Computed values

1. Cu [Fm-3m, #225], W_Cu–Cl_Cu defect pair, cell with 108 lattice sites, actual separation 2.47 Å, nominal site separation 2.53 Å, 4 mutual host neighbours: DFT (r2SCAN) minimum Cl-Cu distance 2.54 Å, off-center displacement of Cl 0.06 Å